First-principles data

RPBE at r2SCAN's lattice predicts that antimony on a lattice site paired with interstitial oxygen in diamond cubic Si (charge +1, C1 but nearly Cs symmetry, local vibrational mode: the highest of 2, an asymmetric Si-O-Si stretch) has a harmonic vibrational frequency (64-site supercell, single k-point) of 1087 cm-1.
DFT-r2SCAN predicts that a carbon substitutional on silicon paired with interstitial sodium in alpha-quartz SiO2 (charge +1, C1 symmetry, local vibrational mode: the 2nd highest of 5, in a phonon gap) (remark: its lab check passed, but had no case like this) has a vibrational frequency in the harmonic approximation of 989 cm-1 and a harmonic wavenumber ν̃ with the defect's carbon-12 atom replaced by carbon-13 of 974 cm-1.